SF6 adsorbed on bare α-quartz SiO2(0001), closed by siloxane bridges, coverage 0.70 per nm², intact | r2SCAN+rVV10 | shortest nonbonded distance from F of the adsorbed species to Si of the substrate surface 3.28 angstrom | maximum change in S–F bond length upon adsorption -0.003 angstrom